{"compound": "TiMo", "space_group": "Pm-3m", "method": "MS2", "average volume per atom [A^3/atom]": 16}
{"compound": "SnSi2CGe2", "space_group": "P3m1, trigonal", "method": "PET-OMat-S (machine-learned potential)", "elastic tensor component C44 [GPa]": 34.36, "ν (Hill average)": 0.311, "Vickers hardness predicted by an empirical model [GPa]": 4.877, "longitudinal sound velocity v_l (polycrystalline) [km s⁻¹]": 5.057, "polycrystalline shear wave velocity [km s⁻¹]": 2.647, "Debye temperature derived from elastic moduli [K]": 325.1}